Relaxed structures from a DFT study of the reaction H* + H* → H2(g) (recombinative desorption) at two bonded surface atoms (Ga-H and P-H) on otherwise clean GaP(110)

They can include metastable forms, forms that only their symmetry keeps from distorting, and reference structures, such as a clean host or a free molecule. Many lattices were held, and may come from another functional. Learned potentials proposed many of the starting structures, and made any amorphous part.

A slab (30 Ga, 14 H and 30 P atoms), relaxed in r2SCAN+rVV10 with the first 24 atoms held:
74
Lattice="11.5332 0 0 0 10.8736 0 0 0 22.5" pbc="T T F"
H 1.922 3.625 6
H 5.767 3.625 6
H 9.611 3.625 6
H 1.922 9.062 6
H 5.767 9.062 6
H 9.611 9.062 6
H 0 0.534 6.114
H 3.844 0.534 6.114
H 7.689 0.534 6.114
H 0 5.97 6.114
H 3.844 5.97 6.114
H 7.689 5.97 6.114
P 0 1.359 7.282
P 3.844 1.359 7.282
P 7.689 1.359 7.282
Ga 1.922 2.718 7.282
Ga 5.767 2.718 7.282
Ga 9.611 2.718 7.282
P 0 6.796 7.282
P 3.844 6.796 7.282
P 7.689 6.796 7.282
Ga 1.922 8.155 7.282
Ga 5.767 8.155 7.282
Ga 9.611 8.155 7.282
P 1.923 4.019 9.212
P 5.767 4.007 9.225
P 9.611 4.012 9.22
Ga 3.852 5.373 9.18
Ga 7.686 5.371 9.178
Ga 11.53 5.373 9.177
P 1.922 9.448 9.218
P 5.768 9.449 9.218
P 9.609 9.452 9.214
Ga 3.845 10.806 9.169
Ga 7.688 10.813 9.18
Ga 11.532 10.808 9.178
P 3.85 1.295 11.094
P 7.689 1.279 11.121
P 11.53 1.279 11.124
Ga 1.916 2.645 11.1
Ga 9.606 2.649 11.122
Ga 5.783 2.658 11.145
P 3.847 6.707 11.131
P 7.694 6.708 11.124
P 11.525 6.716 11.119
Ga 1.923 8.072 11.109
Ga 5.772 8.075 11.112
Ga 9.607 8.09 11.113
P 1.92 4.047 13.013
P 1.921 9.458 13.037
P 5.787 9.461 13.04
P 9.595 9.475 13.034
Ga 3.858 10.783 13.001
Ga 7.682 0.001 13.13
P 5.777 3.972 13.077
P 9.604 4.005 13.063
Ga 3.892 5.37 13.118
Ga 7.669 5.369 13.104
Ga 11.513 5.387 13.098
Ga 11.529 10.814 13.098
Ga 1.772 2.34 14.542
Ga 1.927 7.693 14.541
Ga 9.606 7.719 14.543
Ga 9.575 2.255 14.605
Ga 5.774 7.7 14.551
P 3.878 1.386 14.86
Ga 5.931 2.693 15.069
P 11.53 6.579 15.148
P 7.676 1.124 15.185
P 11.509 1.107 15.187
P 3.848 6.576 15.164
P 7.696 6.574 15.155
H 3.703 0.5 15.951
H 5.765 3.586 16.328

A slab (30 Ga, 14 H and 30 P atoms), relaxed in r2SCAN+rVV10 with the first 24 atoms held:
74
Lattice="11.5332 0 0 0 10.8736 0 0 0 22.5" pbc="T T F"
H 1.922 3.625 6
H 5.767 3.625 6
H 9.611 3.625 6
H 1.922 9.062 6
H 5.767 9.062 6
H 9.611 9.062 6
H 0 0.534 6.114
H 3.844 0.534 6.114
H 7.689 0.534 6.114
H 0 5.97 6.114
H 3.844 5.97 6.114
H 7.689 5.97 6.114
P 0 1.359 7.282
P 3.844 1.359 7.282
P 7.689 1.359 7.282
Ga 1.922 2.718 7.282
Ga 5.767 2.718 7.282
Ga 9.611 2.718 7.282
P 0 6.796 7.282
P 3.844 6.796 7.282
P 7.689 6.796 7.282
Ga 1.922 8.155 7.282
Ga 5.767 8.155 7.282
Ga 9.611 8.155 7.282
P 1.923 4.015 9.217
P 5.766 4.002 9.231
P 9.61 4.011 9.218
Ga 3.851 5.371 9.181
Ga 7.684 5.369 9.176
Ga 11.53 5.371 9.176
P 1.925 9.448 9.218
P 5.765 9.448 9.218
P 9.611 9.461 9.208
Ga 0.003 10.81 9.178
Ga 3.847 10.81 9.167
Ga 7.685 10.812 9.18
P 0 1.278 11.125
P 3.849 1.278 11.099
P 7.689 1.28 11.121
Ga 1.921 2.643 11.11
Ga 9.609 2.647 11.118
P 3.846 6.698 11.138
P 7.7 6.727 11.105
P 11.52 6.722 11.11
Ga 1.923 8.067 11.106
Ga 5.766 8.076 11.111
Ga 9.608 8.101 11.102
Ga 5.779 2.654 11.156
P 1.905 4.048 13.028
P 1.909 9.441 13.037
P 5.782 9.454 13.042
P 9.587 9.474 13.031
Ga 3.84 10.76 13.022
P 5.823 4.01 13.074
P 9.61 4.014 13.051
Ga 3.892 5.363 13.135
Ga 7.696 5.409 13.08
Ga 11.517 5.398 13.088
Ga 11.522 10.806 13.094
Ga 7.673 10.872 13.124
H 4.1 2.35 13.77
Ga 1.925 7.685 14.548
Ga 9.61 7.722 14.546
Ga 1.731 2.327 14.561
Ga 9.58 2.262 14.585
Ga 5.774 7.698 14.557
P 3.866 1.431 14.831
Ga 6.064 2.775 15.098
P 11.526 6.574 15.15
P 7.692 1.12 15.19
P 11.475 1.087 15.188
P 3.849 6.574 15.176
P 7.702 6.573 15.153
H 5.792 3.645 16.349

A slab (30 Ga, 14 H and 30 P atoms), relaxed in r2SCAN+rVV10 with the first 24 atoms held:
74
Lattice="11.5332 0 0 0 10.8736 0 0 0 22.5" pbc="T T F"
H 1.922 3.625 6
H 5.767 3.625 6
H 9.611 3.625 6
H 1.922 9.062 6
H 5.767 9.062 6
H 9.611 9.062 6
H 0 0.534 6.114
H 3.844 0.534 6.114
H 7.689 0.534 6.114
H 0 5.97 6.114
H 3.844 5.97 6.114
H 7.689 5.97 6.114
P 0 1.359 7.282
P 3.844 1.359 7.282
P 7.689 1.359 7.282
Ga 1.922 2.718 7.282
Ga 5.767 2.718 7.282
Ga 9.611 2.718 7.282
P 0 6.796 7.282
P 3.844 6.796 7.282
P 7.689 6.796 7.282
Ga 1.922 8.155 7.282
Ga 5.767 8.155 7.282
Ga 9.611 8.155 7.282
P 1.923 4.014 9.215
P 5.766 4.013 9.216
P 9.61 4.014 9.215
Ga 0 5.372 9.177
Ga 3.845 5.373 9.178
Ga 7.687 5.373 9.178
P 1.923 9.451 9.215
P 5.766 9.451 9.215
P 9.61 9.451 9.215
Ga 0 10.809 9.177
Ga 3.844 10.811 9.179
Ga 7.688 10.811 9.179
P 0 1.276 11.121
P 3.844 1.276 11.126
P 7.689 1.277 11.124
Ga 1.923 2.644 11.109
Ga 5.766 2.646 11.113
Ga 9.611 2.644 11.107
P 0 6.712 11.12
P 3.844 6.714 11.122
P 7.688 6.715 11.12
Ga 1.922 8.081 11.108
Ga 5.765 8.084 11.11
Ga 9.611 8.081 11.108
P 1.923 4.023 13.035
P 5.766 4.021 13.037
P 9.61 4.022 13.033
P 1.926 9.46 13.034
P 5.768 9.466 13.037
P 9.612 9.457 13.034
Ga 0 5.38 13.102
Ga 3.846 5.384 13.106
Ga 7.687 5.383 13.1
Ga 0.002 10.816 13.101
Ga 3.845 10.828 13.118
Ga 7.694 10.826 13.113
Ga 1.92 7.709 14.548
Ga 5.764 7.713 14.549
Ga 9.614 7.705 14.549
Ga 1.925 2.274 14.553
Ga 5.776 2.295 14.589
Ga 9.617 2.272 14.552
P 0.005 1.135 15.153
P 3.847 1.145 15.168
P 7.698 1.138 15.164
P 0.001 6.571 15.156
P 3.843 6.578 15.158
P 7.686 6.576 15.152
H 6.108 4.084 16.588
H 5.572 3.628 16.851
